{"formula": "SnTiMg₂O₆", "sg": "R3, no. 146", "xc": "rigid-ion Morse (force field)", "elastic constant C44 [GPa]": 54.86, "maximum zone-centre vibrational frequency of the computational cell [cm-1]": 772.4, "Poisson's ratio (Hill)": 0.296, "polycrystalline longitudinal sound velocity [km s⁻¹]": 7.359, "transverse acoustic velocity vT in polycrystalline form [km s⁻¹]": 3.963, "Debye temperature ΘD from the average sound velocity [K]": 592.2}
{"formula": "BaHfN2", "sg": "I-42d", "xc": "PET-MAD-S 1.6 (machine-learned potential)", "elastic constant C44 [GPa]": 38.76, "Poisson's ratio (Hill)": 0.356, "polycrystalline longitudinal sound velocity [km s⁻¹]": 4.207, "transverse acoustic velocity vT in polycrystalline form [km s⁻¹]": 1.987, "Debye temperature ΘD from the average sound velocity [K]": 249.6}
{"formula": "RaBi2O6", "sg": "P-31m", "xc": "PET-MAD-S 1.6 (machine-learned potential)", "elastic constant C44 [GPa]": 38.33, "Poisson's ratio (Hill)": 0.268, "polycrystalline longitudinal sound velocity [km s⁻¹]": 3.936, "transverse acoustic velocity vT in polycrystalline form [km s⁻¹]": 2.216, "Debye temperature ΘD from the average sound velocity [K]": 281.3}
{"formula": "InCo₂Sc", "sg": "Fm3̄m, no. 225", "xc": "DFT (PBEsol)", "elastic constant C44 [GPa]": 95.04, "Poisson's ratio (Hill)": 0.268, "polycrystalline longitudinal sound velocity [km s⁻¹]": 5.682, "transverse acoustic velocity vT in polycrystalline form [km s⁻¹]": 3.199, "Debye temperature ΘD from the average sound velocity [K]": 436.7}
{"formula": "Al₃BP₄", "sg": "P4̄m2, no. 115", "xc": "PET-OMAD-S (machine-learned potential)", "elastic constant C44 [GPa]": 62.41, "Poisson's ratio (Hill)": 0.275, "hardness (Vickers, empirical estimate) [GPa]": 7.715, "polycrystalline longitudinal sound velocity [km s⁻¹]": 8.133, "transverse acoustic velocity vT in polycrystalline form [km s⁻¹]": 4.534, "Debye temperature ΘD from the average sound velocity [K]": 573.4}
{"formula": "CoPtSi", "sg": "P4/nmm, no. 129", "xc": "MACE-MPA-0 (machine-learned potential)", "elastic constant C44 [GPa]": 32.92, "Poisson's ratio (Hill)": 0.389, "polycrystalline longitudinal sound velocity [km s⁻¹]": 4.825, "transverse acoustic velocity vT in polycrystalline form [km s⁻¹]": 2.057, "Debye temperature ΘD from the average sound velocity [K]": 295.3}
{"formula": "In₂MgGeO₆", "sg": "R3̄, no. 148", "xc": "SevenNet-l3i5 (machine-learned potential)", "elastic constant C44 [GPa]": 61.84, "Poisson's ratio (Hill)": 0.254, "polycrystalline longitudinal sound velocity [km s⁻¹]": 6.073, "transverse acoustic velocity vT in polycrystalline form [km s⁻¹]": 3.487, "Debye temperature ΘD from the average sound velocity [K]": 511.4}
{"formula": "AgCuSr₂P₂", "sg": "P6̄m2, no. 187", "xc": "PET-OMat-S (machine-learned potential)", "elastic constant C44 [GPa]": 31.83, "Poisson's ratio (Hill)": 0.225, "polycrystalline longitudinal sound velocity [km s⁻¹]": 4.529, "transverse acoustic velocity vT in polycrystalline form [km s⁻¹]": 2.699, "Debye temperature ΘD from the average sound velocity [K]": 315.2}
{"formula": "kesterite ZnAg₂SiS₄", "xc": "PET-OMat-S (machine-learned potential)", "elastic constant C44 [GPa]": 24.80, "Poisson's ratio (Hill)": 0.348, "polycrystalline longitudinal sound velocity [km s⁻¹]": 4.568, "transverse acoustic velocity vT in polycrystalline form [km s⁻¹]": 2.204, "Debye temperature ΘD from the average sound velocity [K]": 266.1}
{"formula": "PbCa₄TeSe₄", "sg": "I4/m, no. 87", "xc": "PET-OMAD-S (machine-learned potential)", "elastic constant C44 [GPa]": 20.00, "Poisson's ratio (Hill)": 0.253, "polycrystalline longitudinal sound velocity [km s⁻¹]": 4.156, "transverse acoustic velocity vT in polycrystalline form [km s⁻¹]": 2.392, "Debye temperature ΘD from the average sound velocity [K]": 262.8}
{"formula": "ZnMgSe₂", "sg": "R3m, no. 160", "xc": "MACE-MPA-0 (machine-learned potential)", "elastic constant C44 [GPa]": 17.65, "Poisson's ratio (Hill)": 0.320, "polycrystalline longitudinal sound velocity [km s⁻¹]": 4.413, "transverse acoustic velocity vT in polycrystalline form [km s⁻¹]": 2.269, "Debye temperature ΘD from the average sound velocity [K]": 257.2}
{"formula": "SnIn₂CdN₄", "sg": "I4̄2m, no. 121", "xc": "DFT (PBEsol)", "elastic constant C44 [GPa]": 76.57, "Poisson's ratio (Hill)": 0.332, "polycrystalline longitudinal sound velocity [km s⁻¹]": 5.369, "transverse acoustic velocity vT in polycrystalline form [km s⁻¹]": 2.690, "Debye temperature ΘD from the average sound velocity [K]": 360.6}
{"formula": "Hg₈SSe₇", "sg": "P3m1, no. 156", "xc": "DFT (PBEsol)", "elastic constant C44 [GPa]": 11.85, "Poisson's ratio (Hill)": 0.376, "polycrystalline longitudinal sound velocity [km s⁻¹]": 2.972, "transverse acoustic velocity vT in polycrystalline form [km s⁻¹]": 1.325, "Debye temperature ΘD from the average sound velocity [K]": 145.8}
{"formula": "Bi₂Mg", "sg": "I4₁22, no. 98", "xc": "DFT (PBEsol)", "elastic constant C44 [GPa]": 11.30, "Poisson's ratio (Hill)": 0.399}
{"formula": "Zn₂Hg₂SeTe₃", "sg": "P4̄m2, no. 115", "xc": "DFT (PBEsol)", "elastic constant C44 [GPa]": 25.02, "Poisson's ratio (Hill)": 0.336, "polycrystalline longitudinal sound velocity [km s⁻¹]": 3.221, "transverse acoustic velocity vT in polycrystalline form [km s⁻¹]": 1.601, "Debye temperature ΘD from the average sound velocity [K]": 172.9}
{"formula": "NiAg2Sn2", "sg": "P-6m2", "xc": "PET-OMat-S (machine-learned potential)", "elastic constant C44 [GPa]": 30.10, "Poisson's ratio (Hill)": 0.327, "polycrystalline longitudinal sound velocity [km s⁻¹]": 3.838, "transverse acoustic velocity vT in polycrystalline form [km s⁻¹]": 1.945, "Debye temperature ΘD from the average sound velocity [K]": 240.8}
{"formula": "chalcopyrite GaLiSe₂", "xc": "PET-OMat-S+D3(BJ) (machine-learned potential)", "elastic constant C44 [GPa]": 28.32, "Poisson's ratio (Hill)": 0.300, "polycrystalline longitudinal sound velocity [km s⁻¹]": 3.942, "transverse acoustic velocity vT in polycrystalline form [km s⁻¹]": 2.107, "Debye temperature ΘD from the average sound velocity [K]": 247.2}
{"formula": "Zr4W", "sg": "I4/m", "xc": "PET-OMat-S (machine-learned potential)", "elastic constant C44 [GPa]": 19.59, "Poisson's ratio (Hill)": 0.375, "polycrystalline longitudinal sound velocity [km s⁻¹]": 3.766, "transverse acoustic velocity vT in polycrystalline form [km s⁻¹]": 1.684, "Debye temperature ΘD from the average sound velocity [K]": 202.9}
{"formula": "Cd2Zn2Se3Te", "sg": "R3m", "xc": "Stillinger-Weber (force field)", "elastic constant C44 [GPa]": 28.69, "Poisson's ratio (Hill)": 0.285, "polycrystalline longitudinal sound velocity [km s⁻¹]": 4.279, "transverse acoustic velocity vT in polycrystalline form [km s⁻¹]": 2.345, "Debye temperature ΘD from the average sound velocity [K]": 260.9}
{"formula": "IrHfLiSi", "sg": "F4̄3m, no. 216", "xc": "DFT-LDA", "elastic constant C44 [GPa]": 117.0, "Poisson's ratio (Hill)": 0.299, "polycrystalline longitudinal sound velocity [km s⁻¹]": 5.040, "transverse acoustic velocity vT in polycrystalline form [km s⁻¹]": 2.700, "Debye temperature ΘD from the average sound velocity [K]": 371.8}
{"formula": "Ba2ZrTaO6", "sg": "P4/mmm", "xc": "MACE-MPA-0 (machine-learned potential)", "elastic constant C44 [GPa]": 65.85, "Poisson's ratio (Hill)": 0.284, "polycrystalline longitudinal sound velocity [km s⁻¹]": 5.877, "transverse acoustic velocity vT in polycrystalline form [km s⁻¹]": 3.229, "Debye temperature ΘD from the average sound velocity [K]": 436.8}
{"formula": "HgZn₃S₂Se₂", "sg": "R3m, no. 160", "xc": "SevenNet-0 (machine-learned potential)", "elastic constant C44 [GPa]": 17.91, "Poisson's ratio (Hill)": 0.337, "polycrystalline longitudinal sound velocity [km s⁻¹]": 3.919, "transverse acoustic velocity vT in polycrystalline form [km s⁻¹]": 1.942, "Debye temperature ΘD from the average sound velocity [K]": 226.4}
{"formula": "RuLa₂Ca", "sg": "R3̄m, no. 166", "xc": "PET-OMat-S (machine-learned potential)", "elastic constant C44 [GPa]": 7.44, "Poisson's ratio (Hill)": 0.301, "polycrystalline longitudinal sound velocity [km s⁻¹]": 2.652, "transverse acoustic velocity vT in polycrystalline form [km s⁻¹]": 1.415, "Debye temperature ΘD from the average sound velocity [K]": 142.7}
{"formula": "BaHgAsH", "sg": "P4/nmm", "xc": "PET-MAD-S 1.6 (machine-learned potential)", "elastic constant C44 [GPa]": 23.15, "Poisson's ratio (Hill)": 0.287, "polycrystalline longitudinal sound velocity [km s⁻¹]": 2.715, "transverse acoustic velocity vT in polycrystalline form [km s⁻¹]": 1.484, "Debye temperature ΘD from the average sound velocity [K]": 172.8}
{"formula": "CdNiCoMn", "sg": "F4̄3m, no. 216", "xc": "HSE06 hybrid DFT", "elastic constant C44 [GPa]": 74.93, "largest local spin magnetic moment μ_spin [μ_B]": 4.221, "Poisson's ratio (Hill)": 0.192, "polycrystalline longitudinal sound velocity [km s⁻¹]": 3.002, "transverse acoustic velocity vT in polycrystalline form [km s⁻¹]": 1.853, "Debye temperature ΘD from the average sound velocity [K]": 249.1}
{"formula": "Zr4AuAg", "sg": "P4/mmm", "xc": "MACE-MPA-0 (machine-learned potential)", "elastic constant C44 [GPa]": 67.18, "Poisson's ratio (Hill)": 0.349, "polycrystalline longitudinal sound velocity [km s⁻¹]": 4.331, "transverse acoustic velocity vT in polycrystalline form [km s⁻¹]": 2.084, "Debye temperature ΘD from the average sound velocity [K]": 251.4}
{"formula": "BaLiSb", "sg": "P6̄m2, no. 187", "xc": "PET-MAD-S 1.6 (machine-learned potential)", "elastic constant C44 [GPa]": 16.29, "Poisson's ratio (Hill)": 0.211, "polycrystalline longitudinal sound velocity [km s⁻¹]": 3.583, "transverse acoustic velocity vT in polycrystalline form [km s⁻¹]": 2.169, "Debye temperature ΘD from the average sound velocity [K]": 224.4}
{"formula": "RbBrF₂", "sg": "R3̄m, no. 166", "xc": "vdW-DF-cx", "elastic constant C44 [GPa]": -2.65}
{"formula": "K₆OTe₂", "sg": "Fm3̄m, no. 225", "xc": "DFT (PBEsol)", "elastic constant C44 [GPa]": 8.34, "Poisson's ratio (Hill)": 0.236, "polycrystalline longitudinal sound velocity [km s⁻¹]": 3.028, "transverse acoustic velocity vT in polycrystalline form [km s⁻¹]": 1.779, "Debye temperature ΘD from the average sound velocity [K]": 183.4}
{"formula": "ZnTaTiC", "sg": "R3m, no. 160", "xc": "PET-MAD-S 1.6 (machine-learned potential)", "elastic constant C44 [GPa]": 67.32, "Poisson's ratio (Hill)": 0.284, "polycrystalline longitudinal sound velocity [km s⁻¹]": 5.138, "transverse acoustic velocity vT in polycrystalline form [km s⁻¹]": 2.822, "Debye temperature ΘD from the average sound velocity [K]": 391.4}
{"formula": "Pb₆S₅Se", "sg": "P3̄m1, no. 164", "xc": "MACE-MPA-0 (machine-learned potential)", "elastic constant C44 [GPa]": 35.50, "Poisson's ratio (Hill)": 0.286, "polycrystalline longitudinal sound velocity [km s⁻¹]": 3.312, "transverse acoustic velocity vT in polycrystalline form [km s⁻¹]": 1.813, "Debye temperature ΘD from the average sound velocity [K]": 198.8}
{"formula": "Zn₂Hg₃CdSe₆", "sg": "P3m1, no. 156", "xc": "DFT (PBEsol)", "elastic constant C44 [GPa]": 15.22, "Poisson's ratio (Hill)": 0.358, "polycrystalline longitudinal sound velocity [km s⁻¹]": 3.339, "transverse acoustic velocity vT in polycrystalline form [km s⁻¹]": 1.569, "Debye temperature ΘD from the average sound velocity [K]": 176.4}